Computed values

formula & space group & case & functional & ionization potential (IP) [eV] \\
\hline
CdSe & - & (10-10) film, about 11 Å thick & PBEsol & 5.66 \\
SiS2 & - & sheet & r2SCAN & 6.86 \\
TiS$_{2}$(110) surface & Pca2$_{1}$ & 12.7 Å thin film & PBEsol & 5.51 \\
antifluorite Na$_{2}$S(111) surface & - & 3.8 Å thin film & r2SCAN & 4.13 \\